First-principles data

According to DFT (r2SCAN), Sr₃LaCd₄ in P4/mmm has a nearest-neighbour bond length d(La–Cd) of 3.40 Å and a nearest-neighbour bond length d(Sr–Cd) of 3.48 Å.
At the DFT (r2SCAN) level, PdAgZn14 in P4/mmm shows a minimum Zn–Zn interatomic distance of 2.67 Å, a nearest-neighbour bond length d(Ag–Zn) of 2.72 Å and a nearest-neighbour bond length d(Pd–Zn) of 2.72 Å.